Calculated properties

Compound & System & Functional & Remark & Segregation energy referenced to an interstitial site in bulk MoSi2 (negative values favor segregation) [eV] \\
\hline
interstitial F at the coincidence interface of tetragonal MoSi2(110) with O-terminated α-quartz SiO2(0001) & most stable interstitial site, one solute atom per 1.59 nm², matched at 9:7 surface cells, rotated by 19°, SiO2 strained by 4.4% and 4% & r2SCAN & not checked against measurements; an idealized interface, with no sites tried inside the SiO2; the partner has distorted & -6.72 \\